Computed values

Compound & Symmetry & Theory & Softest optical mode frequency at q = 0 (negative if unstable) [cm^-1] \\
\hline
ZrSn2S2Se4 & P3m1 & HSE06+D3(BJ) & 25.44 \\